formula; case; theory; remark; energy released on binding 2 free H atoms, for EF = E_CBM of amorphous InGaZnO4 [eV]
model 2 of an O vacancy with added 2 H near the a-SiO2/a-InGaZnO4 interface; 3.2 Å into the amorphous InGaZnO4 from interface 1; HISS; "one site in one model; the passivant doesn't stay bonded at the defect; not checked against measurements"; 4.68